Simulation summary

With HSE06 on r2SCAN geometries, we obtain for a Ga atom (bonded to 4 O at 1.82 to 1.91 Å) in low-density a-InGaZnO4 model with ρ = 5.24 g·cm⁻³ (quenched structure 1, no defects) (remark: such values missed their lab check; a learned potential made the glass) a ⁷¹Ga quadrupolar coupling constant C_Q of 21.2 MHz.